formula	space group	method	result
Cs2KNaOI2	Immm	r²SCAN	mass per unit volume 3.724 g/cm^3; average nearest-neighbor distance 2.917 angstrom; a 4.844 angstrom; b 5.795 angstrom; c 18.99 angstrom; average distance from K to its 2 nearest neighbors 2.897 angstrom
Mg6IrCu2	P-3m1	LAK	heat of formation -0.12 eV atom⁻¹